Simulation summary

Compound & Symmetry & System & Method & Remark & Result \\
\hline
orthorhombic MoTiCSi & Pmm2, no. 25 & - & DFT-r2SCAN & - & DOS within ~0.2 eV of EF 0.484 states/eV per atom \\
VRu3 & P63/mmc & - & vdW-DF-C09 & - & DOS within ~0.2 eV of EF 1.366 states/eV per atom \\
rhombohedral Zn2AgLa & R3m, no. 160 & - & rSCAN & - & DOS within ~0.2 eV of EF 0.818 states/eV per atom; mean Fermi speed 3.776 10⁵ m/s \\
orthorhombic GeNb3C3Sn & Pmm2, no. 25 & biaxially strained by +1.5% in the (001) plane & DFT-HSE06 & - & DOS within ~0.2 eV of EF 0.382 states/eV per atom \\
VNbMoP3 & R3 & +1.6% biaxial strain in the (0001) plane & DFT-r2SCAN & - & DOS within ~0.2 eV of EF 0.474 states/eV per atom; strain energy per atom 6.118 meV per atom; average in-plane stress (tensile positive) 4.283 GPa \\
hexagonal Ag2Mg3Sr & P6/mmm, no. 191 & - & HSE12 & - & DOS within ~0.2 eV of EF 0.398 states/eV per atom \\
cubic InCoIrSc & F-43m, no. 216 & - & DFT (LDA) & - & DOS within ~0.2 eV of EF 0.370 states/eV per atom; mean Fermi speed 3.121 10⁵ m/s \\
trigonal Sn2V6O & P-3m1, no. 164 & - & r²SCAN+rVV10 & - & DOS within ~0.2 eV of EF 0.592 states/eV per atom \\
tetragonal ZnPdPtHf & I-4m2, no. 119 & - & DFT (LDA) & - & DOS within ~0.2 eV of EF 0.360 states/eV per atom; mean Fermi speed 2.717 10⁵ m/s \\
cubic AgAuYMg & F-43m, no. 216 & - & rSCAN & - & DOS within ~0.2 eV of EF 0.592 states/eV per atom; mean Fermi speed 6.241 10⁵ m/s \\
tetragonal Al2InCo3 & P4/mmm, no. 123 & - & DFT-HSE06 & - & DOS within ~0.2 eV of EF 0.249 states/eV per atom; GH 115.3 GPa; Hill Young's modulus EH 285.3 GPa; elastic modulus C11 339.4 GPa; elastic modulus C12 90.00 GPa; elastic modulus C13 121.5 GPa \\
rhombohedral Ta6C3N & R3, no. 146 & - & DFT-HSE06 & - & DOS within ~0.2 eV of EF 0.369 states/eV per atom \\
rhombohedral RhAgSe2 & R-3m, no. 166 & - & DFT (LDA) & - & DOS within ~0.2 eV of EF 0.391 states/eV per atom; mean Fermi speed 3.394 10⁵ m/s \\
hexagonal Zr2N2Te & P6_3/mmc, no. 194 & at a pressure of 5 GPa & DFT-HSE06 & - & DOS within ~0.2 eV of EF 0.044 states/eV per atom \\
L12 Rh3V & - & +1.2% uniaxial deformation along [001] & HISS & - & DOS within ~0.2 eV of EF 0.357 states/eV per atom; mean Fermi speed 6.838 10⁵ m/s; strain energy per atom 2.047 meV per atom; stress along the uniaxial loading direction (positive for tension) 4.222 GPa \\
RhPd & P4/mmm & on the lattice of RhNi & DFT-r2SCAN & - & DOS within ~0.2 eV of EF 1.157 states/eV per atom; mean Fermi speed 4.860 10⁵ m/s; free-carrier plasma energy averaged over all directions 9.631 eV; bare in-plane plasma frequency ωp,ab 9.604 eV; c-axis Drude plasma frequency 9.685 eV; direction-averaged ρλ 3.590 10⁻¹⁶ Ω m² \\
orthorhombic Al2V & Cmmm, no. 65 & keeping the TiAl2 lattice & DFT (LDA) & - & DOS within ~0.2 eV of EF 0.791 states/eV per atom \\
tetragonal PbZn2YMg & I-4m2, no. 119 & - & DFT (LDA) & - & DOS within ~0.2 eV of EF 0.240 states/eV per atom \\
NiPSe3 & C2/m & +2.4% biaxial strain in the (001) plane & DFT (LDA) & not the ground state & DOS within ~0.2 eV of EF 0.752 states/eV per atom; DOS spin polarization near EF 1.62 %; maximum atom-resolved spin moment 0.636 Bohr magnetons \\
WC-type HfS & - & biaxially strained by -2.4% in the (11-20) plane & DFT-HSE06 & - & DOS within ~0.2 eV of EF 0.039 states/eV per atom \\
orthorhombic Al3RhRu3Ti & Amm2, no. 38 & - & BLYP & - & DOS within ~0.2 eV of EF 0.500 states/eV per atom \\
hexagonal Hf2TiB6 & P6/mmm, no. 191 & keeping the ScHf2B6 lattice & WC & - & DOS within ~0.2 eV of EF 0.121 states/eV per atom \\
tetragonal GaIr2Zr & I4/mmm, no. 139 & keeping the TiIr2Ga lattice & WC & - & DOS within ~0.2 eV of EF 0.221 states/eV per atom; mean Fermi speed 8.628 10⁵ m/s \\
Nb4N5 & I4/m & -1.6% biaxial strain in the (001) plane & DFT-HSE06 & - & DOS within ~0.2 eV of EF 0.140 states/eV per atom; strain energy per atom 12.15 meV per atom; average in-plane stress (tensile positive) -11.56 GPa \\